Calculated properties

BaMg2O3 in Immm, (100) surface plane, 7.1 Å thick layer; r2SCAN; γ_surf 1.32 J m⁻²
Yb2SnGe2 in P4/mbm, Si_Ge, 1-in-12 replacement; r2SCAN; energy of substitution 0.23 eV
HgAlBSnO6 in R3; r2SCAN; VRH shear modulus G 24.48 GPa; E_Hill 68.35 GPa; ν_VRH 0.396; longitudinal sound velocity vl (polycrystalline) 4.745 km/s; polycrystalline transverse sound velocity 1.967 km/s; θD from elastic constants 290.3 K
Ga3NP2 in Imm2, (010) surface plane, 5.5 Å thick layer; PBEsol; ionization potential (IP) 5.54 eV
SrInB2O6 in R-3, Ge_B, 1-in-8 replacement; r2SCAN; energy of substitution 1.17 eV
Ta2CrS5Se in Cm, Bi_Se, 1-in-4 replacement; HSE06+D3(BJ); energy of substitution 1.68 eV
CsSc2F7 in Cmmm, Ti substituting for Sc, 1 in 8; DSH; computed ε(lowest unoccupied) − ε(highest occupied) 8.270 eV; total spin magnetic moment of the cell 1 μ_B; largest on-site spin moment 0.815 μ_B
ZrCoGa in P-62m; vdW-DF-cx; DOS near EF (about ±0.2 eV) 0.698 states/eV per atom
Ga3AlSb4 in C2221, Ga_Sb^0 (next to 2 Al and 2 Ga), 32-atom cell, chemical potentials of the pure elements; r2SCAN; formation energy E_f 1.76 eV
AuInO2 in R-3m, neutral Au interstitial, 28-atom cell; r2SCAN; DOS near EF (about ±0.4 eV) 0.073 states/eV per atom
Ru2CoNi2Al3 in R3m, (11-20) surface plane, 4.1 Å thick layer; PBEsol; magnetic moment per atom 0.35 Bohr magnetons per atom
SrInClBr2 in P21/m, (010) surface plane, 7.1 Å thick layer; PBEsol; ionization potential (IP) 5.40 eV
Sr2Ni2Sn2N in C2/m, (010) surface plane, 10.4 Å thick layer; vdW-DF3-opt1; DOS near EF (about ±0.2 eV) 0.515 states/eV per atom
α-UO3 in P-3m1, (10-10) surface, 9.8 Å film; PBEsol; CBM depth below vacuum 5.65 eV
MgAgSn in F-43m, (110) surface, 13.7 Å film; PET-MAD-S 1.6 (machine-learned potential); γ_surf 0.89 J m⁻²
cobalt(III) phosphate (CoPO4) in Pnma, As_P, with 12.5% arsenic; r2SCAN (remark: not the ground state); computed widest band gap in the vicinity of the Fermi level 0.808 eV; computed ε(lowest unoccupied) − ε(highest occupied) 0.808 eV